Simulation summary

PBEsol + Boltzmann transport with a constant mean free path run on pyrochlore Bi2Ir2O7, crystal structure from r2SCAN (remark: the same calculation in r2SCAN missed its lab check) finished: ordinary Hall coefficient R0 in the weak-field limit at 295 K (negative for electron-like carriers) = 4.11 ×10⁻¹⁰ m³/C
PBE0-D3(BJ) run on gaseous ReCl2 finished: permanent electric dipole moment = 0.00 D, energy of the highest occupied molecular orbital = -7.20 eV, computed H-L gap = 3.53 eV, zero-point vibrational energy = 5.3 kJ/mol, S°(298 K) = 303 J/(mol K), harmonic wavenumber of the strongest infrared band = 388 cm⁻¹
optB88-vdW//rev-vdW-DF2 run on the reaction Ni(tmeda)(C2H5)Cl* + H* → Ni(tmeda)Cl* + C2H6* on Al/Ni-terminated NiAl(110), tmeda: tetramethylethylenediamine (remark: the same calculation in rev-vdW-DF2 missed its lab check; further bonds break past the saddle) finished: barrier height from the separately adsorbed reactants = 0.80 eV
TASK on r2SCAN+rVV10 geometries run on a shorted capacitor of polar (Pca21) Hf0.5Zr0.5O2 (001) between Mo(110) electrodes, 8 cation planes thick, ordered alloy, bcc Mo strained to fit the film, abrupt single-domain model, polarization counted from cubic fluorite, with Nb in place of all the outermost cations and 1/2 O added for each outermost cation at its top interface, polarized away from the top interface (remark: not checked against measurements) finished: internal electric field along the film normal (positive along the polarization) = -3.8 MV/cm
rev-vdW-DF2 run on reaction Ru(EtCp)2* + O* → Ru(cyclo[C(CHCH3)CHCHCHCH])(EtCp)* + OH* on Ru(0001) (remark: this method missed its lab check; no saddle, and the path may rise further) finished: Ea along the proposed path (from separately adsorbed reactants) = 1.47 eV
ωB97X-D3(BJ) run on gaseous ZnH(OEt), name: ethoxohydridozinc finished: zero-point energy = 2.084 eV
r2SCAN-D4/SMD//B3LYP-D4 run on HF-facilitated water attack on cluster-modeled SiO2 (Si(OH)2F-OSiH3) with Si-O bond rupture in an aqueous medium, 3 additional explicit water molecules, 1 M etchant, associative mechanism (remark: this method missed its lab check; in ωB97M-V/SMD it lies below a neighboring minimum, so is no barrier from that side) finished: free energy of the hydrogen-transfer transition state TS2 with respect to the isolated reactants at 25 °C = 47.5 kJ/mol
RPBE//rev-vdW-DF2 run on CH3N(CH2)CCHN(CH2)CH2(ads) → CH3N(CH)CCHN(CH2)CH2(ads) + H(ads) on Ni-terminated δ-Ni2Si(100) (axes b < a < c) (remark: not checked against measurements) finished: ΔE of reaction with adsorbates at infinite separation = 0.13 eV
r²SCAN run on amorphous In-Zn mixed oxide with a molar In-to-Zn ratio of 1:3, In atom (bonded to 6 O; 3.77 Å from the defect) at an O vacancy (charge 0; the missing O was bonded to 1 In and 3 Zn; nearest metals Zn at 1.7 Å, In at 1.9 Å, Zn at 2.1 Å, Zn at 2.4 Å and Zn at 3.2 Å) (remark: such values missed their lab check, which had only other elements; a learned potential made the glass; it may ionize in a larger cell) finished: ¹¹⁵In quadrupole coupling C_Q (eQV_zz/h) = -118 MHz, asymmetry parameter η of the electric field gradient tensor = 0.88
r2SCAN+rVV10 run on Ti-doped t-ZrO2 (P42/nmc, 12.5% Ti on cation sites), polar-phase (001) in-plane lattice, ε∥ = 0%, this phase in its lowest-energy epitaxial orientation, single quasirandom Zr28Ti4O64 supercell (remark: the tetragonal cell is distorted, and is tetragonal only on average) finished: average Born effective charge of Ti = 5.32 e, average Born effective charge of Zr = 5.46 e, average Born effective charge of O = -2.72 e
LDA + Landauer transport run on Σ25 (430)[001] symmetric tilt grain boundary in fluorite CoSi2 (remark: the same calculation in r2SCAN missed its lab check on pure metals' clean boundaries; a lower structure may exist; may depend on the cell's size; its magnetic state is unsure) finished: specific resistance = 1.39 fΩ m², average reflection probability R = 52.9 %, G/A (Landauer) = 0.3795 ×10¹⁵ S/m²
PBE0-D3(BJ)/SMD//B3LYP-D4 run on the aqueous cleavage of the Si-N bond of SiF-NH at a corner of the cage Si4(NH)6, whose other corners bear H (a cluster model of silicon nitride) by H3PO4, 3 further explicit waters, etchant at 1 mol/L, associative path (remark: this method missed its lab check; ωB97M-V's Si-N barriers are far below those from measured etch rates) finished: effective activation Gibbs energy at 25 °C (maximum rise above the lowest preceding minimum, reactants included) = 27.9 kJ/mol, per-bond log10 TST rate (rate in s⁻¹) for 1 M etchant at T = 25 °C = 7.9
LAK on r2SCAN geometries run on InGaZnO4 (amorphous, low density, 5.53 g/cm³), Ga atom (bonded to 5 O; 2.44 Å from the defect) at interstitial H (charge +1; as a hydroxyl; nearest metals Zn at 2.4 Å, Zn at 2.4 Å, Zn at 2.4 Å, Ga at 2.4 Å and In at 2.7 Å) (remark: such values missed their lab check; a learned potential made the glass) finished: ⁷¹Ga quadrupolar coupling constant C_Q = 18.9 MHz
ωB97M-V//r2SCAN+rVV10 run on OH* on diamond(100)-2×1 with singly H-terminated dimer atoms, coverage 0.99 per nm², reacted: OH2 (with H from the surface, unbound) (remark: not checked against measurements) finished: energy change on reactive adsorption of the gas-phase molecule (negative if exothermic) = -0.86 eV
HSE06 on r2SCAN geometries run on In-Ga-Zn oxide (amorphous, 1:1:2 metal atomic ratio), O atom (bonded to 2 In and 1 Ga; 2.86 Å from the defect) at an O vacancy (charge 0; the missing O was bonded to 1 Ga and 3 Zn; nearest metals Ga at 1.4 Å, Zn at 1.7 Å, Zn at 2.0 Å, Zn at 2.2 Å and In at 2.9 Å) (remark: such values missed their lab check; a learned potential made the glass) finished: ¹⁷O quadrupole coupling constant (C_Q) = 5.42 MHz
PBE0-D3(BJ)//ωB97X-D3(BJ) run on reactant complex of the gas-phase abstraction Ru(acac)2(CO)2 + H → Ru(CH3C(O)CHC(CH2)O)(acac)(CO)2 + H2, doublet; acac: acetylacetonate (remark: not checked against measurements) finished: H_rel (298 K, separated reactants as zero) = -1.3 kJ/mol
HSE06-D3(BJ)//r2SCAN+rVV10 run on a-MoO3 surface (4.1 OH nm⁻²) representing the native oxide of molybdenum, reaction O-H* + Mo(NMe2)4 → O-Mo(NMe2)3* + HNMe2 (Mo(NMe2)4 = tetrakis(dimethylamido)molybdenum), 1.46 nm² periodic slab model (remark: r2SCAN+rVV10 missed its lab check on barriers; a higher saddle may lie on the way; a structure isn't fully relaxed; an unconfirmed saddle; one patch of a glass that a learned potential made) finished: transition-state energy relative to the adsorbed state = 1.05 eV, energy of the transition state with respect to the separated reactants = -2.00 eV
r2SCAN + a wind-force scattering model run on Rh2Si (Pnma), migration of a lattice Rh atom into a neighboring V_Rh site, migration path of length 2.77 Å and fractional vector [0.32, -0.5, 0.13], initial site Rh 4c with closest neighbor Si at 2.47 Å, final site Rh 4c with closest neighbor Si at 2.39 Å (remark: this method missed its lab check; its sign is often wrong in transition metals) finished: electromigration wind-force coefficient K, Z*_wind × ρ, with j parallel to the jump vector (negative = force in the direction of electron flow) = -251 uOhm cm, electron-wind coefficient K = Z*_wind ρ for current along a (negative for a push along the electron flow) = -83 uOhm cm, electron-wind coefficient K = Z*_wind ρ for current along b (negative for a push along the electron flow) = -367 uOhm cm
HSE06 (partly with r2SCAN force constants) + T-matrix and Boltzmann transport run on monoclinic ZrO2 (P21/c), Ga on Zr's site, charge -1, no free-carrier scattering, 1e20 defects/cm³ (remark: the same calculation in r2SCAN missed its lab check on dopants that give free carriers; the defect's scattering is probably a little low; the host's anharmonic force constants fit less well than usual) finished: mean phonon-defect scattering rate at 1.5 THz (force-constant perturbation only) = 2.1 ns⁻¹, mean phonon-defect scattering rate at 2 THz (force-constant perturbation only) = 9.5 ns⁻¹, mean phonon-defect scattering rate at 3 THz (force-constant perturbation only) = 98 ns⁻¹, mean phonon-defect scattering rate at 4 THz (force-constant perturbation only) = 110 ns⁻¹, mean phonon-defect scattering rate at 6 THz (force-constant perturbation only) = 88 ns⁻¹, mean phonon-defect scattering rate at 8 THz (force-constant perturbation only) = 120 ns⁻¹
ωB97M-V/SMD//B3LYP-D4 with 12 explicit outer waters plus a DLPNO-CCSD(T) correction found without them run on H⁺ release by C3H11N2⁺ in water to form its conjugate base C3H10N2, ligand, in any protonation state: 1,3-diaminopropane (remark: the method's mean absolute error on like measurements is 1.0 log units) finished: acidity constant pK_a at 25 °C = 10.1
transition-state theory on ωB97M-V//r2SCAN+rVV10 run on amorphous SiO2 with 4.1 OH per nm², Hf(NO3)4 adsorbed on a full inhibitor layer of acetic acid (bound by AcOH + OH* → C2H3O2* + H2O; 3.4 per nm²), less one molecule per cell,, 1.45 nm² cell (remark: not checked against measurements; one patch of a glass that a learned potential made; the slab has a lower form; with estimated vibrations) finished: Arrhenius activation energy for molecular desorption (250 °C) = 1.47 eV, decadic logarithm of the molecular desorption rate constant in s⁻¹ at 150 °C = 2.3, decadic logarithm of the molecular desorption rate constant in s⁻¹ at 250 °C = 5.7, decadic logarithm of the molecular desorption rate constant in s⁻¹ at 350 °C = 7.9
HSE06 on r2SCAN+rVV10 geometries run on the 180° domain wall on (11-20) in R3c Li0.841Na0.159NbO3, the Y wall, one random arrangement of 220 sites (remark: not checked against measurements) finished: domain wall formation energy per unit area = 174 mJ/m², average activation energy per unit wall area for moving a flat domain wall by one step = 30 mJ/m²
binary-encounter-Bethe (BEB) theory on Hartree-Fock orbitals with an ωB97M-V threshold run on gaseous PtBr2(CO)2, name: dibromodicarbonylplatinum (remark: not checked against measurements; Hartree-Fock's electronic state may differ from DFT's) finished: maximum of the total ionization cross section σ_ion(E) for electron collisions = 17.7 Å², electron energy E_max at peak ionization cross section = 74 eV
optB88-vdW//rev-vdW-DF2 run on surface reaction CHCHCH(ads) → C2H2(ads) + CH(ads) on Ni/Si-terminated NiSi(111) with preadsorbed Si at a coverage of 13.0 nm⁻², periodic surface cell of 1.16 square nanometres (remark: not checked against measurements) finished: ΔE of reaction with adsorbates at infinite separation = 0.28 eV